compound  space group  theory  energy of mixing from Ga6P2As3Sb and Ga6N2As3Sb in the Pmm2 structure [meV/atom]
Ga6PNAs3Sb  Pm, no. 6  r²SCAN  14.32